DFT results

Crystal; Case; Theory; Remark; Distance between the niobium solute and its closest iridium neighbor [Å]; Bader charge on the Nb solute atom [e]; on-site moment of the Nb solute by Hirshfeld population analysis [Bohr magnetons]; Voronoi polyhedral volume of the Nb solute atom [Å³]
Nb segregant at the Ti-terminated Ir(111)/TiN(111) coincidence interface; energetically preferred site, 1.02 nm² of interface per solute atom, 16:13 surface cells matched at 13.9°, mismatch strain of 0.8% and 0.8% taken up by TiN; r2SCAN; an idealized interface, with no sites tried inside the TiN; 2.70; 1.62; 0.00; 14.5